A Ta-for-C substitution in 4H-carborundum (4H, C k site, +3 charge state, off-center Ta, resembling a vacancy–interstitial pair, free-carrier scattering neglected, defect concentration 1×10²⁰ cm⁻³, 300 K, RTA) was studied in r²SCAN + T-matrix and Boltzmann transport (remark: this method missed its lab check on dopants that give free carriers; the defect's scattering is probably a little low), where its cut-off frequency below which phonon modes account for 50% of the lattice heat conduction equals 2.1 THz and its phonon mean free path ℓ at which the normalised accumulated κ is 50% equals 1200 nm.